Computed values

Formula, Space group, Case, Theory, Energy of the highest-frequency phonon mode [meV]
YPt2Sn, P63/mmc, -, r²SCAN, 24
HfAsS, Immm, -, PBEsol + spin-orbit coupling, 41
LaNi4B, P6/mmm, -, r²SCAN, 72
FeSi-type RhSn, -, -, r²SCAN, 27
LaNi2As2, P4/nmm, -, r²SCAN, 31
NdRh2P2, P4/nmm, -, r²SCAN, 50
chalcopyrite copper thiogallate, -, n-type carriers, PBEsol on HSE06 bands, 48
B19 MoPt, -, -, PBEsol + spin-orbit coupling, 31
ScPdPt2, P4/mmm, -, r²SCAN, 31
froodite (PdBi2), -, -, r²SCAN, 20
Zr3Al2, P42/mnm, -, r²SCAN, 49
Ca2ZrIr3, P63/mmc, -, PBEsol + spin-orbit coupling, 32
divanadium phosphide (V2P), Pnma, -, r²SCAN, 63
ZrRh, Pnma, -, r²SCAN, 28
fluorite-type PtGa2, Fm-3m, -, r²SCAN, 25
Tb2Au2In, P4/mbm, -, r²SCAN, 18